DFT results

We ran HSE06 on the V_As–Mg_Ga pair in zinc-blende gallium arsenide (charge +1, spin 1/2, about C3v symmetry, nucleus: As with 4 Ga at 2.43 to 2.49 Å, 2.43 Å from the atom with the most spin, mean of 3 alike) (remark: this charge is never the stable one; not fully relaxed) and found that its CQ(⁷⁵As) is 38.0 MHz, its η_EFG is 0.16, its ∫(ρ↑ − ρ↓) dV over the atom's Voronoi cell is 0.015 electrons, its p-projected spin magnetization within the atom's PAW sphere is 0.006 electrons and its Nd↑ − Nd↓ in the atom's PAW sphere is 0.001 electrons.